DFT results

At the r2SCAN+rVV10 level, the chlorotrifluoromethane(01-12) surface (space group R3m, No. 160) shows a surface formation energy of 0.09 J m⁻².

According to r2SCAN, the Mg2SbN3(010) surface (space group Imm2, No. 44) has a surface formation energy of 1.61 J m⁻².